Calculated properties

IrCoSi$_{2}$ (space group P2$_{1}$) was studied in HSE06, where its theoretical E$_{g}$ equals 0.00 eV.